Within r2SCAN meta-GGA, monoclinic titanium pyroarsenate in C2 is found to have a formation energy of -1.89 eV/atom. Within r2SCAN meta-GGA, rhombohedral Hf₃C₂As₂ in R3̄m is found to have a formation energy of -0.80 eV/atom. tetragonal CdZnSi₂As₄ in I4̄ was studied in r2SCAN meta-GGA, where its formation energy equals -0.23 eV/atom. Within r2SCAN meta-GGA, SnSi9 in Imm2 is found to have a formation energy of 0.05 eV/atom. Within r2SCAN meta-GGA, SrHf20Se12 in P21/m is found to have a formation energy of -1.03 eV/atom. rhombohedral LaC₉ in R3̄m (NM calculation) was studied in r²SCAN+D4, where its formation energy equals -0.09 eV/atom. Within r²SCAN+rVV10, monoclinic Li₅Ta₂₄Se₄₉ in Cm is found to have a formation energy of -0.99 eV/atom. triclinic CdCO₂I₂ in P1̄ was studied in r²SCAN+rVV10, where its formation energy equals -1.02 eV/atom. cubic Ba₂PdGeO₆ in Fm3̄m was studied in r²SCAN+rVV10, where its formation energy equals -1.99 eV/atom. Within r2SCAN meta-GGA, monoclinic NaTiO(PO₄) in P2₁/c is found to have a formation energy of -2.81 eV/atom. tetragonal V₆WRu in I4/mmm was studied in r2SCAN meta-GGA, where its formation energy equals -0.19 eV/atom. CsCa2NH2 in P-3m1 was studied in r²SCAN+rVV10, where its formation energy equals -0.69 eV/atom.